1. Ag₃Pd on Pd(111) at 180 °C and 10000 Pa: PBE (remark: counted from water less hydrogen) energy of adsorbed O 1.96 eV
2. Cu-covered Ru(0001) strained by −1% at a temperature of 150 °C and a pressure of 100 Pa: RPBE (remark: counted from water less hydrogen) energy of adsorbed O 0.78 eV
3. Os3Ag/Os(0001) at −1% strain, 300 °C, 1000 Pa: PBE (remark: counted from water less hydrogen) energy of adsorbed O -0.47 eV
4. Pt-covered Ru(0001) held at 180 °C under 10000 Pa: RPBE (remark: counted from water less hydrogen) energy of adsorbed O 2.26 eV
5. Os-covered Ru(0001) held at 85 °C under 100 Pa: PBE (remark: counted from water less hydrogen) energy of adsorbed O -0.12 eV
6. Cu3Pd/Ir(111), 150 °C, 100 Pa: PBE (remark: counted from water less hydrogen) energy of adsorbed O 0.67 eV
7. Cu/Ni/Cu(111) at −1% strain, 150 °C, 10000 Pa: PBE (remark: counted from water less hydrogen) energy of adsorbed O 0.94 eV